crystal  space group  system  functional  surface energy relative to the bulk and H2 molecules [J/m²]
4H-Ge  P63/mmc  (0001) surface, 6.7 Å film, hydrogen-capped  DFT-r2SCAN  0.282